When an O atom (bonded to 1 Ga and 2 Zn; to 1 Ga and 3 Zn without the defect; 3.93 Å from the defect) at an O vacancy with one H 2.3 Å away (charge -1; as H on metal; the missing O was bonded to 1 Ga and 3 Zn; the metals nearest to the vacant site are Ga at 1.5 Å, Zn at 1.7 Å, Zn at 1.7 Å, Zn at 2.6 Å and In at 3.4 Å) in amorphous In-Ga-Zn oxide (In:Ga:Zn = 1:3:6) is calculated with LAK on r2SCAN geometries (remark: such values missed their lab check; a learned potential made the glass; metals trap two of the electrons, and in HSE06 such forms are almost never as stable as charge +1), the NQCC C_Q for ¹⁷O is 3.79 MHz.

When an O atom (bonded to 3 In at 2.04 to 2.23 Å) in amorphous multicomponent oxide with In, Ga and Zn cations in a mole ratio of 10:1:1 (quenched sample no. 7, free of defects) is calculated with r2SCAN (remark: such values missed their lab check; a learned potential made the glass), the NQCC C_Q for ¹⁷O is 5.72 MHz and the electric-field-gradient (EFG) asymmetry η is 0.55.

When an O atom (of a hydroxyl; neighbours Zn at 2.04 Å (which has 4 O), Zn at 2.05 Å (4 O), In at 2.21 Å (6 O); H at 1.005 Å; 1.01 Å from the defect) at interstitial H (charge +1; as a hydroxyl; nearest metals Zn at 2.3 Å, Zn at 2.4 Å, In at 2.7 Å, Zn at 2.9 Å and Zn at 3.2 Å) in amorphous ternary oxide containing indium and zinc in a mole ratio of 1 to 3 is calculated with LAK on r2SCAN geometries (remark: such values missed their lab check; a learned potential made the glass; includes a lasting rearrangement of the glass), the NQCC C_Q for ¹⁷O is -4.11 MHz and the electric-field-gradient (EFG) asymmetry η is 0.41.

When an O atom (neighbours Ga at 1.88 Å (which has 4 O), Ga at 1.90 Å (5 O), Ga at 1.91 Å (4 O); 2.16 Å from the defect) at an O vacancy (charge +2; the missing O was bonded to 2 Ga and 1 Zn; nearest metals Ga at 2.1 Å, Ga at 2.5 Å, Zn at 2.6 Å, Ga at 2.9 Å and Ga at 3.3 Å) in amorphous Ga-Zn oxide (Ga:Zn = 5:1) is calculated with HSE06 on r2SCAN geometries (remark: such values missed their lab check; a learned potential made the glass; includes a lasting rearrangement of the glass), the NQCC C_Q for ¹⁷O is 6.78 MHz and the electric-field-gradient (EFG) asymmetry η is 0.18.

When an O atom (bonded to 1 In and 2 Ga; 3.07 Å from the defect) at an O vacancy holding one H (charge +1; as H on metal; the missing O was bonded to 2 Ga and 1 Zn; nearest metals Ga at 1.7 Å, Ga at 2.2 Å, Zn at 2.7 Å, Ga at 2.9 Å and Ga at 3.5 Å) in amorphous multicomponent oxide with In, Ga and Zn cations in a mole ratio of 1:4:1 is calculated with HSE06 on r2SCAN geometries (remark: such values missed their lab check; a learned potential made the glass), the NQCC C_Q for ¹⁷O is 4.73 MHz.

We ran r2SCAN on an O atom (bonded to 2 Ga and 1 Zn; to 1 In, 2 Ga and 1 Zn without the defect; 1.67 Å from the defect) at an O vacancy holding two H (charge +2; as one H on metal and a hydroxyl; the missing O was bonded to 2 In, 1 Ga and 1 Zn; nearest metals Zn at 1.8 Å, Ga at 1.9 Å, In at 2.8 Å, In at 2.8 Å and In at 3.2 Å) in amorphous In-Ga-Zn oxide (In:Ga:Zn = 3:2:1) (remark: such values missed their lab check; a learned potential made the glass) and found that its NQCC C_Q for ¹⁷O is -4.08 MHz and its electric-field-gradient (EFG) asymmetry η is 0.76.

When an O atom (bonded to 2 In and 1 Ga at 1.86 to 2.19 Å) in amorphous In-Ga-Zn oxide (In:Ga:Zn = 1:2:1) (defect-free, quenched sample 8) is calculated with HSE06 on r2SCAN geometries (remark: such values missed their lab check; a learned potential made the glass; the sign means little, as η is near 1), the NQCC C_Q for ¹⁷O is -4.73 MHz.

When an O atom (bonded to 1 In, 1 Ga and 1 Zn; 3.06 Å from the defect) at interstitial H (charge -1; as H on metal; nearest metals In at 1.8 Å, In at 1.9 Å, In at 2.8 Å, Ga at 3.1 Å and In at 3.5 Å) in amorphous In-Ga-Zn oxide (In:Ga:Zn = 5:1:6) is calculated with HSE06 on r2SCAN geometries (remark: such values missed their lab check; a learned potential made the glass; usually not the lowest form at this charge; includes a lasting rearrangement of the glass), the NQCC C_Q for ¹⁷O is 5.95 MHz.

We ran r2SCAN on an O atom (bonded to 4 Zn at 1.91 to 2.24 Å) in amorphous In-Zn oxide (In:Zn = 1:5) (defect-free, quenched sample 4) (remark: such values missed their lab check; a learned potential made the glass) and found that its NQCC C_Q for ¹⁷O is 3.76 MHz and its electric-field-gradient (EFG) asymmetry η is 0.38.

When an O atom (bonded to 1 In and 3 Ga; to 1 In and 2 Ga without the defect; 2.89 Å from the defect) at interstitial H (charge -1; as a hydroxyl; nearest metals Ga at 2.3 Å, Ga at 2.5 Å, In at 2.5 Å, Ga at 2.9 Å and In at 3.0 Å) in amorphous ternary oxide containing indium and gallium in a mole ratio of 1 to 2 is calculated with r2SCAN (remark: such values missed their lab check; a learned potential made the glass; metals trap two of the electrons, and in HSE06 such forms are almost never as stable as charge +1; includes a lasting rearrangement of the glass), the NQCC C_Q for ¹⁷O is -1.14 MHz and the electric-field-gradient (EFG) asymmetry η is 0.42.

We ran LAK on r2SCAN geometries on an O atom (of a hydroxyl; neighbours Ga at 1.92 Å (which has 4 O), Zn at 2.03 Å (4 O), Zn at 2.25 Å (5 O); H at 0.982 Å; 0.98 Å from the defect) at an O vacancy holding two H (charge +2; as one H on metal and a hydroxyl; the missing O was bonded to 4 Zn; nearest metals Zn at 1.8 Å, Zn at 1.9 Å, Zn at 2.1 Å, Zn at 2.4 Å and Zn at 3.4 Å) in amorphous ternary oxide containing gallium and zinc in a mole ratio of 1 to 2 (remark: such values missed their lab check; a learned potential made the glass) and found that its NQCC C_Q for ¹⁷O is -5.74 MHz and its electric-field-gradient (EFG) asymmetry η is 0.52.

We ran r2SCAN on an O atom (bonded to 1 In and 2 Ga; 3.45 Å from the defect) at an O vacancy (charge 0; the missing O was bonded to 3 In; nearest metals In at 1.6 Å, In at 1.9 Å, In at 2.3 Å, In at 3.3 Å and In at 3.5 Å) in amorphous In-Ga oxide (In:Ga = 2:1) (remark: such values missed their lab check; a learned potential made the glass) and found that its NQCC C_Q for ¹⁷O is 4.36 MHz and its electric-field-gradient (EFG) asymmetry η is 0.61.